compound, system, functional, remark, partial charge (Bader) on the reacting oxygen at the transition state [e], partial charge (Bader) on the reacting silicon at the transition state [e], partial charge (Bader) on the reacting fluorine at the transition state [e], partial charge (Bader) on the reacting nitrogen at the transition state [e]
amorphous SiO2 with a surface concentration of 1.4 free –OH sites/nm², "etch step (*O)SiF3 + HF(g) + NH3(g) → *OH + NH3(g) + SiF4(g) (HF breaking the last Si-O back bond, with NH3 as the proton's relay; once the site has reacted with 2 HF), Si center with bond distances of 1.56, 1.57 and 1.58 Å to F and 1.59 Å to O before reaction, 1.59 Å bond cleaved, 1.45 nm² simulation cell", r²SCAN+rVV10, "one patch of a glass that a learned potential made; one site of one small amorphous model; the saddle covers only a later part of the step; the surface is metastable, as it has a lower form; charges from the smooth valence density", -1.51, 3.29, -0.83, -1.31